First-principles data

[r²SCAN] GdRu2U (space group P4/mmm): free-carrier plasma energy without interband screening = 3.68 eV, lowest bare plasma energy over all polarisations = 2.78 eV, lowest plasmon frequency = 13.12 eV, solar absorptance of an opaque sample = 40 %, VLT (10 nm film) = 19 %, hyperbolic window width = 0.00 eV
[r²SCAN] Mg2Pt3Zn (space group Cmmm): platinum 5d density of states at the Fermi energy per eV per platinum atom = 0.13, zinc 3d density of states at the Fermi energy per eV per zinc atom = 0.008
[r²SCAN] CsO6PaU (space group Imma): electron occupation of the 5p subshell per cesium atom = 6.0, band center ε_5p − E_VBM of occupied Cs states = -6.81 eV, electron occupation of the 6d subshell per protactinium atom = 1.5, band center ε_6d − E_VBM of occupied Pa states = -2.78 eV, electron occupation of the 5f subshell per protactinium atom = 1.5, band center ε_5f − E_VBM of occupied Pa states = -1.53 eV
[r²SCAN] Gd3Zn11 (space group Immm): interband contribution to ε_2 at 3 eV = 12, interband contribution to ε_2 at 5 eV = 7.5
[r²SCAN] NdPtSi (space group I4_1md): optical absorption per unit volume of a small spherical particle in water between 400 and 700 nm = 25 μm²/μm³, optical absorption per unit volume of a small spherical particle in water between 700 and 1350 nm = 6.4 μm²/μm³
[r²SCAN] Au2Ga2SnSr (space group P-3m1): Ga quadrupolar coupling constant C_Q (absolute value) = 41.1 MHz, highest Ga NQR frequency = 20.6 MHz
[r²SCAN] Sr2CePuO6 (space group P21/c): electron effective mass m_n* (density of states) = 34 m_e, effective density of states for electrons at T = 300 K = 5.1e+21 cm⁻³, ΔE to next CB (same spin) = 0.00 eV, energy offset to the CBM of the other spin channel = 0.04 eV, hole effective mass m_h* = 15 m_e, hole density-of-states effective mass = 7.1 m_e
[r²SCAN+rVV10] Br3NSmY (space group C2/m): electron effective mass = 1.40 m_e
[r²SCAN+rVV10] Bi2CsMg2Na (space group P4mm): ab-plane effective electron mass = 0.091 m_e, electron effective mass along c = 0.16 m_e
[r²SCAN] InNTi3 (space group Cmcm): interband contribution to ε_2 at 0.5 eV = 45, interband contribution to ε_2 at 0.75 eV = 31, interband contribution to ε_2 at 1 eV = 24, interband contribution to ε_2 at 1.25 eV = 24, interband contribution to ε_2 at 1.5 eV = 23, interband contribution to ε_2 at 2 eV = 19
[r²SCAN+rVV10] C7H18Br2N4OPdS (space group P-1): nearest-neighbour bond length d(N–H) = 1.02 Å, nearest-neighbour bond length d(H–C) = 1.08 Å, nearest-neighbour bond length d(N–C) = 1.32 Å, nearest-neighbour bond length d(O–S) = 1.51 Å, nearest-neighbour bond length d(Pd–C) = 1.96 Å, nearest-neighbour bond length d(H–Br) = 2.41 Å
[r²SCAN+rVV10] FrH4K3 (space group I4/mmm): volume = 25.6 Å3/atom